{"compound": "tetragonal AlMnSi", "space_group": "I4mm", "method": "HSE06 hybrid DFT", "formation energy [eV/atom]": 0.07}
{"compound": "trigonal GaTaTiC", "space_group": "P-3m1", "method": "GAM", "density of states within about 0.2 eV of the Fermi level [states/eV per atom]": 0.273}
{"compound": "tetragonal TaTe4", "space_group": "P4/mcc", "system": "[001] axis strained uniaxially by +0.8%", "method": "HSE06 hybrid DFT", "energy relative to the unstrained cell [meV/atom]": 0.535, "uniaxial stress, positive in tension [GPa]": 0.763}
{"compound": "orthorhombic Al3AgTi2", "space_group": "Cmmm", "method": "AM05", "remark": "doubtful: it includes the strain energy of another functional's geometry", "formation energy [eV/atom]": -0.35}
{"compound": "triclinic ordered InAl0.5Ga0.5BN3", "space_group": "P1", "method": "r2SCAN meta-GGA", "volume [Å³/atom]": 11.2}
{"compound": "tetragonal Li2AgAsS4", "space_group": "I-42m", "method": "DFT (PBEsol)", "mean electron effective mass [m_e]": 0.49}
{"compound": "monoclinic Ba2CN2I2", "space_group": "C2/m", "method": "DFT-LDA", "remark": "doubtful: it includes the strain energy of another functional's geometry", "formation energy [eV/atom]": -1.48}
{"compound": "MgCd2Be2Te5", "space_group": "I-4m2", "system": "+3.38% shear strain between [001] and [110]", "method": "DFT-LDA", "computed smallest direct gap [eV]": 1.370}
{"compound": "tetragonal Mg4CsP2As", "space_group": "P4/mmm", "method": "HSE06 hybrid DFT", "mean electron effective mass [m_e]": 0.34}
{"compound": "tetragonal Ag2PdCa3", "space_group": "P4/mmm", "method": "PET-MAD-S 1.6 (machine-learned potential)", "volume [Å³/atom]": 23.7}
{"compound": "cubic Pt2Nb", "space_group": "Fd-3m", "method": "r2SCAN meta-GGA", "remark": "without LO-TO splitting", "highest zone-center phonon frequency [cm-1]": 300}
{"compound": "rhombohedral MgSn4S5", "space_group": "R-3m", "system": "using the Pb4MgS5 cell parameters", "method": "HSE06 hybrid DFT", "remark": "doubtful", "computed smallest direct gap [eV]": 0.363}
{"compound": "tetragonal CdLiCsSe2", "space_group": "I-4m2", "method": "r2SCAN meta-GGA", "hole mass (harmonic mean over directions) [m_e]": 0.709}
{"compound": "cubic Nb3Ge", "space_group": "Pm-3m", "method": "vdW-DF-C09", "density of states within about 0.2 eV of the Fermi level [states/eV per atom]": 1.053, "mean Fermi velocity [10⁵ m/s]": 3.556}
{"compound": "tetragonal ordered Al0.5Ga0.5P", "space_group": "P-4m2", "system": "superlattice with 1/1 periodicity", "method": "DFT (PBEsol)", "mean lattice thermal conductivity at 300 K [W/(m K)]": 47.01, "lattice thermal conductivity across the c axis at 300 K [W/(m K)]": 49.48, "lattice thermal conductivity along the c axis at 300 K [W/(m K)]": 42.09, "mean lattice thermal conductivity at 300 K with a single isotope of each element [W/(m K)]": 48.13}
{"compound": "trigonal Al2CaC2", "space_group": "P-3m1", "system": "(0001)-plane biaxial strain: -1.2%", "method": "MACE-MPA-0 (machine-learned potential)", "energy relative to the unstrained cell [meV/atom]": 4.033, "mean in-plane stress, positive in tension [GPa]": -4.198}